| compound | space group | case | method | remark | result |
|---|---|---|---|---|---|
| alpha-gallium nitride | - | fluorine interstitial | r²SCAN with HSE06 band edges + a polaron self-interaction correction | a lower state may be missing; a charge may not be stable; such peaks were too low in GaN | emission peak if radiative (electron capture at charge 0) 0.86 eV |
| CH2CC/NiSi2(111) (Si-terminated) | - | - | r²SCAN+rVV10//rev-vdW-DF2 | the same calculation in rev-vdW-DF2 missed its lab check | formation energy (against CH4(g) and H2(g)) 4.99 eV |
| gaseous CoOBr2 | - | name: dibromooxocobalt | ωB97M-V//ωB97X-D3(BJ) | - | ground-state spin multiplicity 4 |
| hydroxylated anatase TiO2(001) surface (4.7 terminal OH/nm²) | - | reacted BuNH2 (turned into C4H12N (with H from the slab, with no bond to the surface)), at a coverage of 0.78/nm² | r²SCAN on r²SCAN+rVV10 geometries | the real surface's full reconstruction is left out; other products may be lower | shift of the vacuum level by the adsorbate (relative to the adsorbate-free surface) -1.13 eV |
| gaseous MoO2Cl(OMe)⁺ | - | doublet, cation of: chloro(methoxo)dioxomolybdenum | ωB97X-D3(BJ) | - | lowest Hirshfeld spin population on one lone O on the central Mo 0.01; highest Hirshfeld spin population on one lone O on the central Mo 0.06; Hirshfeld spin population on the Cl atom 0.00; Hirshfeld spin population on the methoxo ligand 0.96 |
| polar Pca2₁ phase of Hf0.5Zr0.5O2 with 12.5 cat.% V and N on 6.25% of anion sites | - | no applied stress, one SQS realization with cell contents Hf14Zr14V4O60N4 | PBEsol | not checked against measurements | mean optical permittivity 5.75 |
| iridium (111) surface with adsorbed Al(CH3) | - | slab cell with a surface area of 1.03 nm² | rev-vdW-DF2 | - | work function (9.7 per nm²) 4.40 eV; mean Bader charge per adsorbate (9.7 per nm²) 1.33 e |
| CH2F2/Si(100)-(2×1)-H (one H bonded to each dimer atom) | - | molecular adsorption, coverage 0.85 nm⁻² | r²SCAN+rVV10 | - | shortest nonbonded distance from adsorbate F to surface Si 3.27 Å; largest change in C-F bond length on adsorption 0.008 Å; largest change in C-H bond length on adsorption -0.001 Å |
| H interstitial in amorphous In-Ga-Zn-O (In:Ga:Zn = 1:1:2) | - | q = -1, hydroxyl site: O coordinated by Zn (2.06 Å), Zn (2.12 Å), In (2.20 Å), next O 1.64 Å away from H | r²SCAN | a learned potential made the glass; this method's wavenumbers just missed their lab check | harmonic O-H stretch wavenumber 3078 cm-1; O-H bond length 0.995 Å; Bader charge of H 0.61 e |
| otherwise hydrogen-covered silicon (111) surface | - | reaction Cl* + H* → HCl(g) (recombinative desorption) at two neighbouring top atoms (Ge-Cl and Ge-H), in-plane supercell area 1.15 nm² | transition-state theory on rev-vdW-DF2//r²SCAN+rVV10 | r2SCAN+rVV10 missed its lab check on barriers; a state with two lone dangling bonds may have a lower, spin-polarized form; the products lie above the transition state; the saddle may be that of another motion | log10 of the rate constant of crossing the barrier in s⁻¹ (400 °C) 0.0; log10 of the rate constant of crossing the barrier in s⁻¹ (600 °C) 3.4; log10 of the rate constant of crossing the barrier in s⁻¹ (800 °C) 5.5; log10 of the rate constant of crossing the barrier in s⁻¹ (1000 °C) 6.9 |
| amorphous HfO2 with 6.7 OH/nm² | - | reaction OH* + PhPO3H2 → C6H6O3P* + H2O (PhPO3H2 = phenylphosphonic acid), in-plane cell area 1.19 nm² | optB88-vdW//r²SCAN+rVV10 | not checked against measurements; one patch of a glass that a learned potential made; other bonds change too | reaction energy (from the separated reactants to the separated products) -0.11 eV; desorption energy of the gaseous product 2.03 eV |
| B2 ScRu | Pm-3m | r2SCAN structure | r²SCAN + Boltzmann transport with a constant mean free path | this method missed its lab check | ordinary weak-field Hall coefficient at 295 K (negative if electron-like) 0.904 ×10⁻¹⁰ m³/C |
| elementary step SiH3SiH2* + * → SiH3* + SiH2* on Si-terminated Mo3Si(110) | - | - | harmonic transition-state theory on rev-vdW-DF2 | this method missed its lab check on barriers | log10 of the backward rate constant in s⁻¹ (300 °C, per site at unit coverages) 6.9 |
| the aqueous equilibrium [HfCl4(H2O)2] + Cl⁻ ⇌ [HfCl5(H2O)]⁻ + H2O | - | - | r²SCAN-D4/SMD//B3LYP-D4 with no outer waters | the same calculation in ωB97M-V/SMD missed its lab check; the method's mean absolute error on like measurements is 8.8 log units | log10 of the binding constant at 25 °C 7.3 |
| gas-phase bond fission of NOI yielding NI + O | - | - | PBE0-D3(BJ)//ωB97X-D3(BJ) | not checked against measurements | bond dissociation energy at 0 K 5.42 eV |
| SiFN(CH3)2* on Si-terminated t-WSi2(112) | - | - | RPBE//rev-vdW-DF2 | the same calculation in rev-vdW-DF2 missed its lab check | formation energy (against CH4(g), NH3(g), SiH4(g), HF(g) and H2(g)) 0.82 eV |
| 3C-SiC | F-43m | vacancy of C next to a vacancy of Si, 3C polytype, charge 0, spin 1, about C3v symmetry | HSE06 | such values missed their lab check; not corrected for spin contamination | zero-field splitting D (spin-spin part only) 1931 MHz; size of the zero-field splitting E (spin-spin part only) 0.00 MHz |
| Ge on Sn's site in free-standing monolayer 1T-SnS2 | - | - | dielectric-dependent range-separated hybrid r²SCAN | the defect holds the carrier little better than the perfect sheet does; one charge is never the lowest in HSE06 (negative U); such values missed their lab check | transition level above valence band (+1/0) 0.40 eV; transition level below conduction band (+1/0) 3.19 eV; transition level relative to the vacuum level (+1/0) -7.63 eV |
| rhombohedral ordered PbZr0.5Ti0.5O3 | R3m, rhombohedral | tungsten interstitial | DD-RSH-CAM | a lower state may be missing; spin-orbit coupling matters here, and is left out; less sure for a partly filled d or f shell; a charge may not be stable; this method missed its lab check | transition level above valence band (+4/+3) 2.58 eV; transition level below conduction band (+4/+3) 1.80 eV; transition level above valence band (+3/+2) 2.80 eV; transition level below conduction band (+3/+2) 1.58 eV; transition level above valence band (+2/+1) 2.95 eV; transition level below conduction band (+2/+1) 1.43 eV |
| w-ZnO:Cd with Cd at 8.33% of cation sites | - | unstressed, one Zn44Cd4O48 SQS, +P to −P along the lowest unconstrained path located, 48 f.u. switched | r²SCAN+rVV10 | not checked against measurements | switching barrier 62.6 meV per formula unit |
| RuAl | Pm-3m | Mn on Al's site | PBEsol on r²SCAN geometries | not checked against measurements | solution energy (against bulk Mn and bulk Al) 1.10 eV |
| P21/c monoclinic phase of ZrO2 with Al dopants on 12.5% of cation sites and Ta co-dopants on 12.5% | - | no applied stress, one SQS realization with cell contents Zr24Al4Ta4O64 | PBEsol | not checked against measurements | mean optical permittivity 5.23 |
| gas-phase ionizing electron–ZrCl3(OCH2CF3) collision yielding ZrCl3 + OCH2CF3⁺ + 2e (fragment ion rearranged) | - | - | B2GP-PLYP-D3(BJ)//ωB97X-D3(BJ) | not checked against measurements | thermochemical threshold energy at 0 K 12.91 eV |
| amorphous ternary oxide containing indium and zinc in a mole ratio of 1 to 3 | - | O atom (bonded to 2 In and 2 Zn; 3.52 Å from the defect) at interstitial H (charge +1; as a hydroxyl; nearest metals Zn at 2.4 Å, Zn at 2.5 Å, Zn at 2.6 Å, In at 2.7 Å and Zn at 2.8 Å) | r²SCAN | not checked against measurements; a learned potential made the glass; includes a lasting rearrangement of the glass; without the cell's charged background, about 0.2 eV higher per unit of positive charge; with the core hole its sign may differ | initial-state O 1s binding-energy shift (relative to its element's mean in the defect-free film) 0.17 eV; initial-state O 1s binding-energy shift (relative to the same atom without the defect) 0.26 eV |